Calculated properties

Task: estimate the DFT-HSE06 result for antiperovskite Ba₃SnO (Pm3̄m).
Answer: net magnetic moment 0.0 μB per atom

Task: estimate the DFT-PBE result for intermetallic LuFe₂Co₂ (I4/mmm).
Answer: largest atomic moment 2.45 μB, magnetisation 1.14 T, size of the spin polarisation at Fermi level 29 % and lead of parallel spins over the best other order 46 meV per magnetic atom

Task: estimate the r2SCAN+rVV10 result for LiTaOCl₄ (C2/m).
Answer: density 3.96 g/cm³, energy above competing phases 27 meV/atom and cohesive energy 4.65 eV/atom

Q: What does DFT-PBE give for the yttrium rhodium telluride YRhTe (F4̄3m)?
A: The volume is 23 Å³ per atom.